Calculated properties

PbSb2S4 (R-3m, #166) by r²SCAN+rVV10 → density ρ 5.53 g/cm3, decomposition energy (negative if stable) 75 meV per atom, E_coh per atom 3.36 eV per atom; vs lab value: PbSb2S4 (zinckenite, P63): density = 5.16 g/cm³ (natural mineral, specific gravity)
Th4Si3Te2 (P-6m2, #187) by r²SCAN → density ρ 8.57 g/cm3, decomposition energy (negative if stable) 65 meV per atom, E_coh per atom 5.70 eV per atom, N(EF) 0.62 per eV per atom
CaAlGe (P6_3mc, #186) by GGA-PBEsol → density ρ 3.44 g/cm3, N(EF) 0.35 per eV per atom
Be2ZrF8 (P-42m, #111) by r²SCAN → density ρ 3.29 g/cm3, E_coh per atom 5.51 eV per atom
SrHgS2 (R-3m) by r²SCAN → density ρ 4.31 g/cm3, decomposition energy (negative if stable) 68 meV per atom
K3VO4 (I-43m, #217) by r²SCAN+rVV10 → density ρ 2.83 g/cm3, decomposition energy (negative if stable) 67 meV per atom, E_coh per atom 4.72 eV per atom
ThW2Al20 (Fd-3m, #227) by r²SCAN → density ρ 4.91 g/cm3, decomposition energy (negative if stable) 20 meV per atom, E_coh per atom 4.22 eV per atom, N(EF) 0.45 per eV per atom
TlBi2 (Cmmm, #65) by r²SCAN → density ρ 10.77 g/cm3, decomposition energy (negative if stable) 32 meV per atom, E_coh per atom 2.20 eV per atom, N(EF) 0.48 per eV per atom